DFT results

Q: What does DFT-r2SCAN give for Ca2In2Ga [No. 12]?
A: The real permittivity ε′ at 633 nm is 1.9 and the imaginary relative permittivity (2nk) at 633 nm is 26.

Q: What does DFT-r2SCAN give for NbRh2 [No. 65]?
A: The real permittivity ε′ at 633 nm is 1.5 and the imaginary relative permittivity (2nk) at 633 nm is 43.